According to r²SCAN+rVV10, TcTlRbCl$_{6}$ in P$\bar{3}$1c, no. 163 has a Tc-site μ$_{spin}$ magnitude (incl. SOC) of 2.04 μB.